Simulation summary

Crystal  Space group  System  Method  Result  experiment
Ni11Au6Si  P-3  (0001) face  DFT (r2SCAN)  energy of oxygen adsorption with the regularized-restored SCAN (r²SCAN) functional 2.81 eV; OOH adsorption energy using the regularized-restored SCAN (r²SCAN) functional 4.36 eV; E_ads(O) − E_ads(OOH) (r²SCAN) -1.55 eV  -
Fe7Si  Pm-3  -  DFT (r2SCAN)  largest site-resolved magnetic moment 2.88 Bohr magnetons; saturation magnetisation μ_0M_s 2.21 T; magnitude of the spin polarization at the Fermi level 39 %; E(lowest non-FM order) − E(FM) 124.9 meV per magnetic atom  -
Ti4Ge7MoF32  Pm  -  r²SCAN+U+rVV10  crystallographic density D_x 3.59 g cm⁻³; energy relative to competing phases 55 meV atom⁻¹  -
wurtzite BeTe  P63mc  -  r²SCANh  calculated direct gap E_g^dir 3.70 eV; crystallographic density D_x 5.03 g cm⁻³; energy relative to competing phases 6 meV atom⁻¹  BeTe (zinc blende, F-43m): smallest direct gap = 4.1 eV (300 K, optical reflection); BeTe (zincblende, F-43m): density = 5.09 g/cm³ (calculated (X-ray) density)
RbAg2Te2  P21/m  -  r²SCAN+rVV10  crystallographic density D_x 6.48 g cm⁻³; energy relative to competing phases 27 meV atom⁻¹; atomization energy per atom 2.92 eV/atom; density of states at the Fermi energy 0.15 per eV per atom  -
molybdenite (MoS2)  P63/mmc  -  hybrid DFT (HSE06)  calculated direct gap E_g^dir 2.11 eV; calculated fundamental gap including spin–orbit effects 1.41 eV  -
wurtzite-derived BeCN2  -  -  DFT (r2SCAN)  calculated direct gap E_g^dir 6.20 eV  -
Ba3InAs3  Pnma  -  r²SCAN+rVV10  ΔE_f -1.23 eV/atom  -